Compound, Case, Theory, Remark, C_Q (e²qQ/h) of ⁷¹Ga [MHz], η (EFG)
amorphous In-Ga-O with In:Ga = 1:1, "Ga atom (bonded to 4 O; 3.07 Å from the defect) at interstitial H (charge -1; as H on metal; nearest metals Ga at 1.5 Å, In at 2.0 Å, In at 2.8 Å, Ga at 3.1 Å and In at 3.5 Å)", DFT-r2SCAN, such values missed their lab check; a learned potential made the glass; usually not the lowest form at this charge, 14.7, 0.44